DFT results

Q: What does ωB97M-V/SMD//B3LYP-D4 give for the second transition state in the aqueous cleavage of the Si-O bond of Si(OH)3-OSi(OH)3 (a cluster model of SiO2) by H3PO4 (2 further explicit waters, etchant at 1 mol/L, associative path; at this point: H transfer)?
A: The Si-O Wiberg bond order (bond to the leaving group) is 0.44, the intrinsic atomic orbital charge on the central Si is 1.87 e and the intrinsic atomic orbital charge on the leaving O is -0.92 e.

Task: estimate the ωB97M-V/SMD//B3LYP-D4 result for the first transition state in the aqueous cleavage of the Si-O bond of Si(OH)3-OB(OH)2 (a cluster model of borosilicate glass) by H3PO4 with H3O⁺ (3 further explicit waters, etchant at 1 mol/L, its parts already together, associative path; at this point: Si-O forms).
Answer: Si-O Wiberg bond order (bond to the leaving group) 0.64, intrinsic atomic orbital charge on the central Si 1.93 e, intrinsic atomic orbital charge on the leaving O -0.87 e and Si-O Wiberg bond order (forming bond) 0.19

Task: estimate the ωB97M-V/SMD//B3LYP-D4 result for the fifth transition state in the aqueous cleavage of the Si-O bond of SiF3-OTi(OH)3 (a cluster model of a silicate of Ti) by HF (3 further explicit waters, etchant at 1 mol/L, associative path; at this point: Si-O breaks).
Answer: Si-O Wiberg bond order (bond to the leaving group) 0.11, intrinsic atomic orbital charge on the central Si 2.02 e and intrinsic atomic orbital charge on the leaving O -0.76 e

Q: What does ωB97M-V/SMD//B3LYP-D4 give for the SiF3-OSi(OH)3 cluster model of SiO2 in the second intermediate state of silicon–oxygen bond scission by OH⁻ in water (4 further explicit waters, etchant at 1 mol/L, associative path; at this point: adduct)?
A: The Si-O Wiberg bond order (bond to the leaving group) is 0.68, the intrinsic atomic orbital charge on the central Si is 2.00 e and the intrinsic atomic orbital charge on the leaving O is -1.03 e.

Task: estimate the ωB97M-V/SMD//B3LYP-D4 result for the third transition state in the aqueous cleavage of the Si-O bond of Si(CF3)(OH)2-OSiH3 (a cluster model of a low-k film or a silane's monolayer) by H3PO4 (3 further explicit waters, etchant at 1 mol/L, associative path; at this point: Si-O breaks).
Answer: Si-O Wiberg bond order (bond to the leaving group) 0.21, intrinsic atomic orbital charge on the central Si 1.77 e and intrinsic atomic orbital charge on the leaving O -0.87 e

Q: What does ωB97M-V/SMD//B3LYP-D4 give for the earliest intermediate in the water-mediated cleavage of the Si-O bond joining SiF3 to OSiH3 (a SiO2 cluster model) in water (2 further explicit waters, in pure water, associative path; at this point: adduct)?
A: The Si-O Wiberg bond order (bond to the leaving group) is 0.70, the intrinsic atomic orbital charge on the central Si is 2.03 e and the intrinsic atomic orbital charge on the leaving O is -1.03 e.

Q: What does ωB97M-V/SMD//B3LYP-D4 give for the second transition state in the aqueous cleavage of the Si-O bond of Si(CH3)F2-OSiH3 (a cluster model of a low-k organosilicate) by HF (3 further explicit waters, etchant at 1 mol/L, associative path; at this point: H transfer)?
A: The Si-O Wiberg bond order (bond to the leaving group) is 0.43, the intrinsic atomic orbital charge on the central Si is 1.92 e and the intrinsic atomic orbital charge on the leaving O is -0.93 e.

Task: estimate the ωB97M-V/SMD//B3LYP-D4 result for the second transition state in the aqueous cleavage of the Si-O bond of Si(OH)2-O in the ring Si(OH)2O(SiH2O)3 (a cluster model of SiO2) by water (helped by NH3) (3 further explicit waters, etchant at 1 mol/L, associative path; at this point: Si-O breaks).
Answer: Si-O Wiberg bond order (bond to the leaving group) 0.25, intrinsic atomic orbital charge on the central Si 1.88 e and intrinsic atomic orbital charge on the leaving O -1.02 e

Task: estimate the ωB97M-V/SMD//B3LYP-D4 result for TS2 for Si–O cleavage in SiH(GeH3)2-OH (SiGe cluster model) by F⁻ in water (3 further explicit waters, etchant at 1 mol/L, associative path; at this point: Si-O breaks and 2 H transfers).
Answer: Si-O Wiberg bond order (bond to the leaving group) 0.15, intrinsic atomic orbital charge on the central Si 0.80 e and intrinsic atomic orbital charge on the leaving O -0.76 e

Q: What does ωB97M-V/SMD//B3LYP-D4 give for the second transition state in the aqueous cleavage of the Si-O bond of Si(OSiH3)F2-OSiH3 (a cluster model of SiO2) by OH⁻ (2 further explicit waters, etchant at 1 mol/L, associative path; at this point: Si-O breaks)?
A: The Si-O Wiberg bond order (bond to the leaving group) is 0.14, the intrinsic atomic orbital charge on the central Si is 2.02 e and the intrinsic atomic orbital charge on the leaving O is -1.04 e.

Q: What does ωB97M-V/SMD//B3LYP-D4 give for the intermediate in the aqueous cleavage of the Si-O bond of Si(CH3)2(OH)-OSiH3 (a cluster model of a low-k organosilicate) by water (helped by NH3) (3 further explicit waters, etchant at 1 mol/L, associative path; at this point: adduct)?
A: The Si-O Wiberg bond order (bond to the leaving group) is 0.40, the intrinsic atomic orbital charge on the central Si is 1.65 e and the intrinsic atomic orbital charge on the leaving O is -1.02 e.

Q: What does ωB97M-V/SMD//B3LYP-D4 give for the first transition state in the aqueous cleavage of the Si-O bond of SiF3-OHf(OH)3 (a cluster model of a silicate of Hf) by HF (3 further explicit waters, etchant at 1 mol/L, associative path; at this point: Si-F forms)?
A: The Si-O Wiberg bond order (bond to the leaving group) is 0.86, the intrinsic atomic orbital charge on the central Si is 2.06 e, the intrinsic atomic orbital charge on the leaving O is -0.95 e and the Si-F Wiberg bond order (forming bond) is 0.16.

Task: estimate the ωB97M-V/SMD//B3LYP-D4 result for the first transition state in the aqueous cleavage of the Si-O bond of Si(CH3)2-O in the ring Si(CH3)2O(SiH2O) (a cluster model of a low-k organosilicate) by HF with H3O⁺ (3 further explicit waters, etchant at 1 mol/L, its parts already together, associative path; at this point: Si-F forms and H transfer).
Answer: Si-O Wiberg bond order (bond to the leaving group) 0.63, intrinsic atomic orbital charge on the central Si 1.67 e, intrinsic atomic orbital charge on the leaving O -0.97 e and Si-F Wiberg bond order (forming bond) 0.17

Task: estimate the ωB97M-V/SMD//B3LYP-D4 result for the second intermediate in the aqueous cleavage of the Si-O bond of SiF3-OZr(OH)3 (a cluster model of a silicate of Zr) by OH⁻ (3 further explicit waters, etchant at 1 mol/L, associative path; at this point: adduct).
Answer: Si-O Wiberg bond order (bond to the leaving group) 0.65, intrinsic atomic orbital charge on the central Si 2.00 e and intrinsic atomic orbital charge on the leaving O -0.87 e

Task: estimate the ωB97M-V/SMD//B3LYP-D4 result for the second intermediate in the aqueous cleavage of the Si-O bond of Si(OH)3-OSi(OSiH3)3 (a cluster model of SiO2) by H3PO4 (3 further explicit waters, etchant at 1 mol/L, associative path; at this point: adduct).
Answer: Si-O Wiberg bond order (bond to the leaving group) 0.33, intrinsic atomic orbital charge on the central Si 1.88 e and intrinsic atomic orbital charge on the leaving O -0.83 e

Task: estimate the ωB97M-V/SMD//B3LYP-D4 result for the first intermediate in the aqueous cleavage of the Si-O bond of Si(NH2)3-OSiH3 (a cluster model of silicon oxynitride) by HO2⁻ (keeping its O-O bond) (3 further explicit waters, etchant at 1 mol/L, associative path; at this point: adduct).
Answer: Si-O Wiberg bond order (bond to the leaving group) 0.47, intrinsic atomic orbital charge on the central Si 1.74 e and intrinsic atomic orbital charge on the leaving O -1.02 e